| Compound | System | Functional | Remark | Em of the substitutional F–Cu vacancy pair along [-101] [eV] | Em of the substitutional F–Cu vacancy pair along [1-21] [eV] | Diffusion barrier of interstitial F along [-101] [eV] | Diffusion barrier of interstitial F along [1-21] [eV] |
|---|---|---|---|---|---|---|---|
| F diffusion along the coincidence interface of Cu(111) with β-Si3N4(0001) | matched at 9:1 surface cells, rotated by 0°, Si3N4 strained by -0.3% and -0.3% | DFT (r2SCAN) | this method missed its lab check; an idealized interface | 2.40 | 2.40 | 2.24 | 2.24 |